Within DFT-r2SCAN, a neutral Zn vacancy defect (5-fold site) in CaCu2Zn2 (I4/mmm) (30 atoms per supercell) is found to have a mean outward displacement of first-shell atoms from the defect site of -0.271 Å and a max. displacement of host atoms of 0.354 Å.

Ni2AuCu8 (C2/m) was studied in DFT-PBEsol, where its θD from elastic constants equals 346.8 K.

A neutral Sn self-interstitial in YInSnBr6 (P312) (27 atoms per supercell) was studied in DFT-PBEsol, where its theoretical maximum gap around the Fermi energy equals 1.285 eV and its theoretical occupied-unoccupied gap equals 1.285 eV.

SrSiV2O8 (P-3) was studied in HISS, where its theoretical minimum vertical band gap equals 5.374 eV.

IrCo4Al5 (P4/mmm) was studied in MACE-MPA-0 (machine-learned potential) (remark: without LO-TO splitting), where its highest-frequency Γ mode without LO–TO splitting equals 377 cm⁻¹.

Within SG4, a sheet of TaSn2S2Se4 (C2/m) (1 layer) is found to have an electron work function of 5.21 eV.

Within DFT-HSE06, a neutral I vacancy defect (4-fold site) in Na2YAgI6 (R3) (30-atom supercell, referenced to the pure elements) (remark: doubtful: it includes the strain energy of another functional's geometry) is found to have a defect formation energy of 3.08 eV.

The (100) surface of BaAl2Te4 (P4/nbm) (8.4 Å film) was studied in r²SCAN+D3(BJ), where its IP equals 5.81 eV.

A neutral O interstitial in PbCd3S4 (Pm) (32-atom supercell, referenced to the pure elements) was studied in DFT (LDA) (remark: doubtful: it includes the strain energy of another functional's geometry), where its defect formation energy equals -0.33 eV.

ScInZnSe3(010) surface (P2_1/m) (5.8 Å thick film) was studied in DFT-r2SCAN, where its surface energy σ equals 0.50 J/m².

Within DFT-PBEsol, As at the S position in Ag2HgSiSSe3 (Cm) (1 out of 4) is found to have a substitutional energy of 1.35 eV.

A neutral P-on-Sb antisite (site 2 of 5) in In6PSb5 (Cm) (36-atom supercell, referenced to the pure elements) was studied in SCAN+rVV10 (remark: doubtful: it includes the strain energy of another functional's geometry), where its defect formation energy equals 0.07 eV.

CaScAuSe3 (P2_1/m) was studied in DFT-r2SCAN, where its a-axis length equals 7.782 Å, its length of lattice vector b equals 3.937 Å and its c lattice constant equals 9.240 Å.

Within DFT-PBEsol, a sheet of YI3 is found to have a CBM depth below vacuum of 3.83 eV.

LaPd2SbP(100) surface (P4/nmm) (8.9 Å thick film) was studied in DFT-HSE06, where its theoretical bandgap energy equals 0.00 eV.

Within DFT-r2SCAN, a neutral Si vacancy defect (site 5 of 5) in Ge8Si5C3 (Cm) (48-atom supercell, referenced to the pure elements) is found to have a defect formation energy of 2.41 eV.

The (100) surface of Cs2AgCuBr6 (I4/mmm) (14.8 Å film) was studied in SOGGA (remark: doubtful: it includes the strain energy of another functional's geometry), where its surface energy σ equals 0.14 J/m².

A neutral Mn vacancy defect in TaNbMoMn (F-43m) (32 atoms per supercell) was studied in DFT (LDA), where its DOS near EF (about ±0.4 eV) equals 0.765 states/eV per atom.

Within DFT-PBEsol, BaIn4Sb2 (C2/m) is found to have an a-axis length of 11.91 Å, a length of lattice vector b of 5.088 Å and a c lattice constant of 8.938 Å.

Sr2CuO2Br(11-20) surface (R-3m) (4.0 Å thick film) was studied in r²SCAN+SOC, where its CBM depth below vacuum equals 1.40 eV.

Within DFT-HSE06, Ca at the K position in KNbO3 (Amm2) (1 out of 6) is found to have a theoretical maximum gap around the Fermi energy of 2.969 eV and a theoretical occupied-unoccupied gap of 0.000 eV.

Within rVV10, Br at the S position (site 1 of 7) in Hf2Zr2S7Se (P3m1) (1 out of 28) (remark: doubtful) is found to have a net spin magnetic moment per cell of 0.326 μB and a largest single-site spin moment (m_max) of 0.054 μB.

Within DFT-r2SCAN, a neutral Mo vacancy defect (site 2 of 2) in Mo2ZnO4 (P-1) (42 atoms per supercell) is found to have a DOS near EF (about ±0.4 eV) of 0.245 states/eV per atom.

Within SCAN, Ga2PBi(110) surface (I-42d) (10.4 Å thick film) is found to have an IP of 4.77 eV.

Au at the Zn position (10-fold site) in ZrCu2Zn10 (P-1) (1 out of 20) was studied in DFT (LDA) (remark: doubtful: it includes the strain energy of another functional's geometry), where its substitutional energy equals -0.03 eV.

A sheet of GeSeTe (C2/m) (2 monolayers) was studied in r²SCAN+D3(BJ), where its average nearest-neighbour interatomic distance equals 2.475 Å, its thickness d from the bottommost to the topmost atom equals 13.04 Å and its mean spacing of neighbouring layers equals 7.345 Å.

A neutral Pt vacancy defect in IrPtGe2 (P2_1/m) (32 atoms per supercell) was studied in DFT-r2SCAN, where its DOS near EF (about ±0.4 eV) equals 0.217 states/eV per atom.

Within WC, ZrAuCu4 (F-43m) is found to have a DOS near EF (about ±0.4 eV) of 0.449 states/eV per atom.

Within DFT-HSE06, KLa2TaO6 (C2/m) is found to have a theoretical maximum gap around the Fermi energy of 5.374 eV and a theoretical occupied-unoccupied gap of 5.374 eV.

OsRuAl4 (Pmc2_1) was studied in PBEsol+DMFT, where its largest lasting magnetic moment of any d shell in the paramagnetic regime equals 0.095 μB, its maximum instantaneous local moment of a d shell equals 1.391 μB and its quasiparticle mass enhancement 1/Z equals 1.053.

Within DFT-HSE06, SrMg2SnSi(100) surface (I4mm) (9.2 Å thick film) (remark: doubtful: it includes the strain energy of another functional's geometry) is found to have a surface energy σ of 0.84 J/m².

Within DFT-PBEsol, V2MoMn (Pmma) is found to have a DOS near EF (about ±0.4 eV) of 0.624 states/eV per atom, a Hill-averaged shear modulus GH of 103.8 GPa, a polycrystalline Young's modulus (Hill) of 273.3 GPa, a VRH Poisson's ratio of 0.317, a longitudinal sound speed in the polycrystalline material of 6.867 km s⁻¹ and a S-wave velocity of the polycrystalline material of 3.553 km s⁻¹.